Crystal	System	Method	Remark	Binding energy of 2 F relative to free atoms (positive = bound), in charge state 0 before and after [eV]	Binding energy vs. 2 free F atoms (bound if > 0), Fermi energy at the valence-band maximum of Si [eV]	Binding energy of 2 F atoms with respect to free atoms, positive for bound, Fermi level at the middle of the Si band gap [eV]	Energy gained on binding 2 isolated fluorine atoms, Fermi level at the CBM of Si [eV]
an O vacancy with added 2 F near the interface of SiO2 on Si(001) (model 2)	1.4 Å into the amorphous SiO2 from interface 1	r2SCAN meta-GGA	one site in one model; not checked against measurements	10.49	10.49	10.49	10.49